Q: What does ωB97M-V//ωB97X-D3(BJ) give for the gas-phase dissociative electron attachment e⁻ + Pd(hfac) → Pd⁻ + hfac (hfac: hexafluoroacetylacetonato) (remark: not checked against measurements)?
A: The thermodynamic threshold (T = 0 K) is 2.59 eV.